DFT results

* ordered Hf0.5Zr0.5N (100) (Pmmn), t_film = 6.3 Å: PBEsol surface energy 2.77 J/m²
* bcc potassium metal (001), t_film = 13.0 Å: r²SCAN (remark: doubtful: it includes the strain energy of another functional's geometry) surface energy 0.12 J/m² [observed: K (bcc, Im-3m): mean surface energy = 0.149 J/m²]
* NiTiGe (100) (Pnma), t_film = 9.3 Å: PBEsol surface energy 2.53 J/m²
* GaBO2S (Ima2), (010) surface, 18.0 Å film: LDA (remark: doubtful: it includes the strain energy of another functional's geometry) surface energy 0.63 J/m²
* rock-salt scandium monobismuthide (001), t_film = 14.9 Å: PET-OMat-S (machine-learned potential) surface energy 0.47 J/m²
* B2Te5 (100) (I4/m), t_film = 11.5 Å: PBEsol surface energy 0.26 J/m²
* AlB2-type hafnium diboride (11-20) (P6/mmm), t_film = 6.3 Å: vdW-DF (remark: doubtful: it includes the strain energy of another functional's geometry) surface energy 3.39 J/m²
* zinc zirconate (11-20) (R3c), t_film = 5.3 Å: revPBE (remark: doubtful: it includes the strain energy of another functional's geometry) surface energy 1.14 J/m²